Simulation summary

We ran r2SCAN + Landauer transport on B at the Σ3 (111)[1-10] symmetric tilt grain boundary (coherent twin) in fcc Ir (interstitial, 3.12 solute atoms per nm²) (remark: this method missed its lab check on pure metals' clean boundaries; the solute hardly binds there; the solute's site lies off the boundary plane; may not be converged) and found that its added area-specific resistance vs. the undoped boundary is 0.0762 fΩ m², its RA product is 0.174 fΩ m², its average probability of electron reflection is 24.8 % and its specific Landauer conductance (per unit area) is 1.425 ×10¹⁵ S/m². We ran PBE0-D3(BJ)/SMD//B3LYP-D4 on the aqueous reaction HF + H8O7Si5 (SMILES O[Si]12O[SiH2]O[SiH](O[SiH2]O1)O[SiH2]O2) → H9FO7Si5 (SMILES O[SiH2]O[SiH]1O[SiH2]O[Si](O)(F)O[SiH2]O1) (in pure water, 1 M undissociated molecules, continuum solvation only) (remark: checked against only a few measurements; the continuum hydrates HF too weakly) and found that its reaction free energy at 25 °C is -13.6 kJ/mol. When the aqueous-phase ligand exchange [Ce(C2O4)(H2O)6]⁺ + C2O4²⁻ → [Ce(C2O4)2(H2O)4]⁻ + 2 H2O (ligand, in any protonation state: oxalate) is calculated with ωB97M-V/C-PCM//B3LYP-D4 with no outer waters (remark: the same calculation in ωB97M-V/SMD missed its lab check), the log stability constant (log₁₀ K) at 25 °C is 18.7. When one impact of a neutral 50 eV Ar atom on (2×1)-reconstructed silicon (100) surface with one chlorine atom bonded to each dimer atom (incident along the normal, on a line that passes 0.51 Å from Cl 1.9 Å above the top and 0.27 Å from Si at the top, slab at 0 K) is calculated with RPBE on r2SCAN geometries (remark: not checked against measurements; one trajectory, not a mean), the E(relaxed slab) + E(departed species at rest) − E(initial slab) − E(free projectile) is 6.46 eV. We ran r2SCAN+rVV10 on an S atom (bonded to 2 O, and to Ni of the surface) of intact adsorbed SO2 on clean NiAl(110) (at a coverage of 1.08/nm²) and found that its shortest S–O bond length is 1.58 Å, its d_max(S–O) is 1.65 Å, its adsorbate–substrate bond distance d(S–Ni) is 2.15 Å and its perpendicular height above the outermost heavy atom of the adsorbate-free substrate is 1.8 Å. When the gas-phase dissociative ionization e⁻ + PH2(NHMe) → PH(NHMe) + H⁺ + 2 e⁻ is calculated with PBE0-D3(BJ)//ωB97X-D3(BJ) (remark: not checked against measurements), the 0 K thermochemical threshold energy is 16.69 eV. We ran r²SCAN on an O atom (bonded to 2 In and 2 Zn; 3.26 Å from the defect) at an O vacancy holding one H (charge -1; as H on metal; the missing O was bonded to 2 In and 1 Ga; nearest metals In at 2.0 Å, In at 2.3 Å, Ga at 2.4 Å, Ga at 3.0 Å and Zn at 3.5 Å) in a-In–Ga–Zn–O with cation ratio In:Ga:Zn = 3:1:2 (remark: not checked against measurements; a learned potential made the glass; metals trap two of the electrons, and in HSE06 such forms are almost never as stable as charge +1; without the cell's charged background, about 0.2 eV higher per unit of positive charge; with the core hole its sign may differ) and found that its O 1s XPS binding energy shift (initial-state approximation) referenced to the mean of all O sites in the defect-free film is -0.12 eV and its initial-state chemical shift of the O 1s XPS binding energy from the same atom's defect-free value is -0.10 eV. We ran scalar-relativistic PBE0 on an isolated pair of neutral P and Cl atoms (lowest electronic state found, relative to the separate atoms) (remark: not checked against measurements) and found that its V(r = 0.15 Å) is 9223.1 eV, its V(r = 0.2 Å) is 5320.2 eV, its V(r = 0.25 Å) is 3344.6 eV, its V(r = 0.3 Å) is 2270.4 eV, its V(r = 0.35 Å) is 1650.2 eV and its V(r = 0.4 Å) is 1201.1 eV. When the reaction [C2H6N]* + Hf(OiPr)4 → OiPr* + [C2H6N]Hf(OiPr)3 (Hf(OiPr)4 = tetraisopropoxohafnium) at a full inhibitor layer of bis(dimethylamino)dimethylsilane (bound by SiMe2(NMe2)2 → SiC4H12N* + C2H6N*; 1.3 per nm²) on pristine W(110) (1.48 nm² supercell) is calculated with rev-vdW-DF2//r2SCAN+rVV10 (remark: not checked against measurements), the overall reaction energy, separated reactants to separated products is 0.54 eV. We ran RPBE ΔSCF on r2SCAN+rVV10 geometries on a Cl atom (in ClSn; bonded to Sn, and to 2 Cu of the surface) of reacted SnCl4 (split into Cl2Sn (on Cu) and 2 × Cl (on Cu)) on bare Cu(111) (coverage 1.14 per nm²) (remark: its lab check passed, but had no case like this; other products may be lower) and found that its binding energy of the Cl 2p3/2 photoemission line (zero at the Fermi level, calibrated using one measured line) is 198.33 eV. We ran a collision-limit estimate on ωB97M-V//PBE0-D3(BJ) on the gas-phase reaction Si(iBu)(NMe2)3 → Si(NMe2)3 + iBu (remark: not checked against measurements) and found that its upper bound on log10(k∞/s⁻¹) at 200 °C is -20.5, its upper bound on log10(k∞/s⁻¹) at 300 °C is -13.2 and its upper bound on log10(k∞/s⁻¹) at 400 °C is -8.0. We ran r²SCAN on a C_Si substitutional defect at the Σ5 (310)[001] symmetric tilt GB in NiSi2 (fluorite) (A = 0.92 nm² per solute) (remark: not checked against measurements) and found that its E_seg at the most stable segregation site, relative to a substitutional site in bulk NiSi2 (negative if bound) is -2.12 eV.